First-principles data

r2SCAN+rVV10 with HSE06 band edges gives Ba3As14(010)/In2O3(110) a valence band offset ΔE_v (positive if lower in In2O3) of 2.20 eV and a conduction band offset ΔE_c (positive if lower in In2O3) of 1.36 eV.
r2SCAN with HSE06 band edges gives InAlP2(110) with an Al overlayer (remark: this method failed a lab check: a barrier's change between two contacts on one III–V crystal; this method failed a lab check: a barrier's change between two nitrides or other such compounds on Si or Ge) an E_c − E_F at the interface of 1.03 eV and an E_F − E_v at the interface of 1.21 eV.
HSE06 + SOC gives the junction between Ga0.5In0.5As and InAs (substrate: Ga0.5In0.5As(001)) a conduction band offset ΔE_c (positive if lower in Ga0.5In0.5As) of -0.198 eV, a valence band offset ΔE_v (positive if lower in InAs) of -0.166 eV, a theoretical E_g(Ga0.5In0.5As) of 0.681 eV and a theoretical E_g(InAs) of 0.317 eV.
r2SCAN+rVV10 with HSE06 band edges gives BeS(110)/IrAs3(110) a valence band offset ΔE_v (positive if lower in IrAs3) of -2.91 eV and a conduction band offset ΔE_c (positive if lower in IrAs3) of 0.444 eV.
r2SCAN+rVV10 with HSE06 band edges predicts that HgCdO2(100)/Sr3SiO5(101) has a valence band offset ΔE_v (positive if lower in Sr3SiO5) of 0.0223 eV and a conduction band offset ΔE_c (positive if lower in Sr3SiO5) of -3.74 eV.
r²SCAN gives tetragonal La8Ir5Ag [I-4] a magnetic moment of 0.00 μ_B/atom.
r2SCAN+rVV10 with HSE06 band edges gives Mg(0001) on MgB4(001) (remark: this method failed a lab check: a barrier's change between two metals on one substrate) an E_c − E_F at the interface of 0.795 eV and an E_F − E_v at the interface of -0.121 eV.
r2SCAN with HSE06 band edges gives a MoZr/a-HfO2 stack (remark: a learned potential made the glass; doubtful) an E_F − E_v at the interface of 4.30 eV.
r2SCAN+rVV10 gives Li2CN2(101) on SiO2(100) [I-42d] a shortest nearest-neighbor distance across the interface of 1.70 Å.
r2SCAN+rVV10 with HSE06 band edges predicts that Hf2S(0001) on CaHI(001) (remark: this method failed a lab check: a barrier's change between two metals on one substrate) has an E_c − E_F at the interface of 0.735 eV and an E_F − E_v at the interface of 3.18 eV.
HSE06 + SOC predicts that the junction between Ge0.90625Si0.09375 and Si0.34375Ge0.625Sn0.03125 (substrate: Si0.15625Ge0.84375(001)) has a conduction band offset ΔE_c (positive if lower in Ge0.90625Si0.09375) of -0.113 eV, a valence band offset ΔE_v (positive if lower in Si0.34375Ge0.625Sn0.03125) of 0.152 eV, a theoretical E_g(Ge0.90625Si0.09375) of 0.810 eV and a theoretical E_g(Si0.34375Ge0.625Sn0.03125) of 0.848 eV.
r²SCAN gives amorphous Ta0.7Sc0.3O2.2 on 4H-SiC (remark: a learned potential made the glass) an insulator density of 6.11 g cm⁻³ and an optical permittivity of the dielectric of 3.79.
r2SCAN+rVV10 predicts that Pnma NiGe(011) on P-3m1 CaCd2As2(10-11) (remark: this method failed a lab check: work of separation) has an interface separation energy of 1.12 J m⁻².
r2SCAN+rVV10 with HSE06 band edges predicts that LiOH(001)/Ge(100) has a valence band offset ΔE_v (positive if lower in Ge) of -2.11 eV and a conduction band offset ΔE_c (positive if lower in Ge) of 3.41 eV.
HSE06 + SOC gives Al0.1875Ga0.8125As0.5625Sb0.4375/In0.125Al0.3125Ga0.5625As on GaAs(001) a conduction band offset ΔE_c (positive if lower in Al0.1875Ga0.8125As0.5625Sb0.4375) of -0.149 eV, a valence band offset ΔE_v (positive if lower in In0.125Al0.3125Ga0.5625As) of 0.629 eV, a theoretical E_g(Al0.1875Ga0.8125As0.5625Sb0.4375) of 1.09 eV and a theoretical E_g(In0.125Al0.3125Ga0.5625As) of 1.57 eV.
r2SCAN+rVV10 with HSE06 band edges gives PtTe2/MoTeSe bilayer (remark: this method failed a lab check: barrier for holes) a valence band offset ΔE_v (positive if lower in PtTe2) of -1.12 eV.